First-principles data

crystal	symmetry	system	method	remark	result
ordered InP₀.₅As₀.₅	Cc	neutral antisite As on the P sublattice (site 2 of 2), 32-site supercell, all Δμ = 0 relative to the elemental phases	hybrid DFT (HSE06)	doubtful: it includes the strain energy of another functional's geometry	E_f 0.0 eV
(100) CaTl₂Br₄ surface	C2/m	12.2 Å thick film	DFT (r2SCAN)	-	ionisation energy 6.5 eV